Computed values

Within DFT-PBEsol, Ag4Co3Cu (P2/m, no. 10) (+0.5% isotropic strain within the (001) plane) is found to have an electronic DOS in a window of about ±0.2 eV centered on the Fermi energy of 0.922 states/eV per atom, a spin polarization P close to the Fermi level of -64.08 %, a maximum local spin moment of 1.768 μB, a strain energy of 0.541 meV atom⁻¹ and an avg. in-plane stress (+ = tension) of 1.308 GPa.
Within DFT-PBEsol, CrMnPt6 (P4/mmm) (+2% biaxial strain in the (110) plane, other dimensions held) is found to have an electronic DOS in a window of about ±0.2 eV centered on the Fermi energy of 1.200 states/eV per atom, a spin polarization P close to the Fermi level of 48.66 %, a maximum local spin moment of 3.784 μB and an avg. in-plane stress (+ = tension) of 10.51 GPa.
Ag3Ir4W (I4/mmm, no. 139) was studied in DFT-PBEsol, where its electronic DOS in a window of about ±0.2 eV centered on the Fermi energy equals 0.934 states/eV per atom, its VRH shear modulus G equals 94.39 GPa, its Young's modulus (Voigt–Reuss–Hill average) equals 250.7 GPa, its single-crystal elastic constant C11 equals 356.1 GPa, its single-crystal elastic constant C12 equals 189.2 GPa and its single-crystal elastic constant C13 equals 198.1 GPa.
Within DFT-HSE06, CoGa3Ti4 (P4/mmm, no. 123) is found to have an electronic DOS in a window of about ±0.2 eV centered on the Fermi energy of 0.498 states/eV per atom.
Pt5Zn (P4/mmm, no. 123) was studied in r2SCAN+rVV10, where its electronic DOS in a window of about ±0.2 eV centered on the Fermi energy equals 1.183 states/eV per atom.
AsIn2P5Sb2 (I-4m2, no. 119) (lattice parameters set to In2AsAl2P5 values) was studied in DFT-r2SCAN, where its electronic DOS in a window of about ±0.2 eV centered on the Fermi energy equals 0.438 states/eV per atom.
Within DFT-r2SCAN, CuIr3Si4Zr2 (P-4m2, no. 115) (+2% isotropic strain within the (001) plane) is found to have an electronic DOS in a window of about ±0.2 eV centered on the Fermi energy of 0.420 states/eV per atom and an avg. in-plane stress (+ = tension) of 2.150 GPa.
Within DFT-PBEsol, PtRhTa2 (Cmmm, no. 65) is found to have an electronic DOS in a window of about ±0.2 eV centered on the Fermi energy of 0.676 states/eV per atom, a mean magnitude of the group velocity on the Fermi surface of 5.726 10⁵ m/s, a VRH shear modulus G of 113.4 GPa, a Young's modulus (Voigt–Reuss–Hill average) of 297.8 GPa, a ν_H of 0.313 and a polycrystalline longitudinal elastic wave velocity v_l of 4.881 km/s.
Within DFT-r2SCAN, Fe5MnPt2 (Pmmm, no. 47) is found to have an electronic DOS in a window of about ±0.2 eV centered on the Fermi energy of 0.530 states/eV per atom, a spin polarization P close to the Fermi level of -45.90 % and a maximum local spin moment of 3.837 μB.
Within DFT (LDA), Pt2Ir3Al5 (P4/mmm) is found to have an electronic DOS in a window of about ±0.2 eV centered on the Fermi energy of 0.221 states/eV per atom.
Within DFT-PBEsol, Co4NbPt (F-43m, no. 216) (+3% isotropic strain within the (001) plane) is found to have an electronic DOS in a window of about ±0.2 eV centered on the Fermi energy of 1.620 states/eV per atom, a spin polarization P close to the Fermi level of -68.36 %, a maximum local spin moment of 1.318 μB, an orbital magnetic moment of the most magnetic element of 0.061 μB, a strain energy of 22.29 meV atom⁻¹ and an avg. in-plane stress (+ = tension) of 9.810 GPa.
Within DFT-HSE06, AuCdY4Zn2 (Pmm2, no. 25) is found to have an electronic DOS in a window of about ±0.2 eV centered on the Fermi energy of 0.487 states/eV per atom.
Within AM05, Zr2Au4Mg3 (P-3m1) is found to have an electronic DOS in a window of about ±0.2 eV centered on the Fermi energy of 0.487 states/eV per atom.
fluorite-type AuIn2 (+1.5% axial strain in the [111] direction) was studied in DFT-r2SCAN, where its electronic DOS in a window of about ±0.2 eV centered on the Fermi energy equals 0.333 states/eV per atom, its mean magnitude of the group velocity on the Fermi surface equals 12.06 10⁵ m/s, its strain energy equals 0.275 meV atom⁻¹ and its σ_uniaxial (tensile > 0) equals 0.586 GPa.
Within DFT-PBEsol, AuIn2Ti (P4/mmm, no. 123) is found to have an electronic DOS in a window of about ±0.2 eV centered on the Fermi energy of 0.534 states/eV per atom and a mean magnitude of the group velocity on the Fermi surface of 4.397 10⁵ m/s.
Sc2W (I4/mmm, no. 139) (lattice parameters set to U2W values) was studied in DFT-r2SCAN, where its electronic DOS in a window of about ±0.2 eV centered on the Fermi energy equals 1.203 states/eV per atom and its mean magnitude of the group velocity on the Fermi surface equals 2.638 10⁵ m/s.
Cu3InO6 (Cmmm, no. 65) was studied in DFT (LDA), where its electronic DOS in a window of about ±0.2 eV centered on the Fermi energy equals 0.756 states/eV per atom and its maximum local spin moment equals 0.001 μB.
Within rSCAN, P2PbPd7 (I4/mmm, no. 139) (-2.4% isotropic strain within the (001) plane) (remark: doubtful) is found to have an electronic DOS in a window of about ±0.2 eV centered on the Fermi energy of 0.395 states/eV per atom.
Ca2O6SnTa (R3, no. 146) was studied in DFT-PBEsol, where its electronic DOS in a window of about ±0.2 eV centered on the Fermi energy equals 0.290 states/eV per atom.
Within GW (G0W0 from PBE), B2 IrAl (Pm-3m) (+1.5% biaxial strain in the (111) plane, other dimensions held) is found to have an electronic DOS in a window of about ±0.2 eV centered on the Fermi energy of 0.254 states/eV per atom.
LaNd2OSn (P4/mmm, no. 123) ((001) in-plane biaxial strain of +2%, no out-of-plane cell relaxation) was studied in DFT-PBEsol (remark: doubtful: the cells may be in different spin or electronic states, so their differences needn't come from the stated change), where its electronic DOS in a window of about ±0.2 eV centered on the Fermi energy equals 3.419 states/eV per atom, its spin polarization P close to the Fermi level equals 87.60 %, its maximum local spin moment equals 3.300 μB and its strain energy equals 9.683 meV atom⁻¹.
Within DFT-PBEsol, C2GaNb4 (R-3m, no. 166) (+2% axial strain in the [11-20] direction) is found to have an electronic DOS in a window of about ±0.2 eV centered on the Fermi energy of 0.414 states/eV per atom, a strain energy of 4.971 meV atom⁻¹ and a σ_uniaxial (tensile > 0) of 5.493 GPa.
SrTi2HfO6 (P-6m2) was studied in DFT-r2SCAN (remark: doubtful: the run may have ended in a false, metastable or unconverged electronic or spin state), where its electronic DOS in a window of about ±0.2 eV centered on the Fermi energy equals 0.835 states/eV per atom, its spin polarization P close to the Fermi level equals 90.56 % and its maximum local spin moment equals 0.865 μB.
Within DFT-HSE06, Ni7Rh (Fm-3m, no. 225) (-1.6% isotropic strain within the (001) plane) is found to have an electronic DOS in a window of about ±0.2 eV centered on the Fermi energy of 0.350 states/eV per atom, a spin polarization P close to the Fermi level of -26.11 % and a maximum local spin moment of 1.165 μB.
Within TM, Ga5Ni2Pt2Ru (P4mm, no. 99) (lattice parameters set to RuPt2Ni2Al5 values) is found to have an electronic DOS in a window of about ±0.2 eV centered on the Fermi energy of 0.376 states/eV per atom.
PbCd2SnTe4 (Pmmm) was studied in LAK, where its electronic DOS in a window of about ±0.2 eV centered on the Fermi energy equals 0.151 states/eV per atom.
Within DFT-HSE06, FeNb8 (Fmmm, no. 69) (at a pressure of 8 GPa) is found to have an electronic DOS in a window of about ±0.2 eV centered on the Fermi energy of 0.744 states/eV per atom.
Pt5SnSb (P4/mmm) was studied in DFT (LDA), where its electronic DOS in a window of about ±0.2 eV centered on the Fermi energy equals 0.448 states/eV per atom.
Within DFT (LDA), As4Au3Ca2 (P4mm, no. 99) is found to have an electronic DOS in a window of about ±0.2 eV centered on the Fermi energy of 0.435 states/eV per atom.
Pt2Se4Te2Zr (Cm, no. 8) was studied in vdW-DF-C09, where its electronic DOS in a window of about ±0.2 eV centered on the Fermi energy equals 0.202 states/eV per atom.
Within LAK, AuCuP2Sr2 (P-6m2, no. 187) (lattice parameters set to Sr2NiCuP2 values) is found to have an electronic DOS in a window of about ±0.2 eV centered on the Fermi energy of 0.233 states/eV per atom.
Nb4Co3 (P6/mmm) was studied in DFT-PBEsol, where its electronic DOS in a window of about ±0.2 eV centered on the Fermi energy equals 0.964 states/eV per atom, its VRH shear modulus G equals 114.8 GPa, its Young's modulus (Voigt–Reuss–Hill average) equals 294.6 GPa, its single-crystal elastic constant C11 equals 415.5 GPa, its single-crystal elastic constant C12 equals 136.2 GPa and its single-crystal elastic constant C13 equals 124.4 GPa.